First-principles data

We ran r2SCAN on PuIn3 (Pm-3m) and found that its CIE L* is 86, its CIE 1976 a* coordinate is 0.00, its b* (CIELAB color) is 3 and its C* is 3.
We ran HSE06 on LuCmTe3 (Cmcm) and found that its calculated minimum direct band gap is 0.54 eV.
We ran r2SCAN on CaMg₂Zn₆ (Immm) and found that its (ρλ)_max (worst transport axis) is 15.5 ×10⁻¹⁶ Ω m².
We ran r2SCAN on YScAu₄Zn₂ (R-3m) and found that its volume per atom is 18.6 Å3/atom.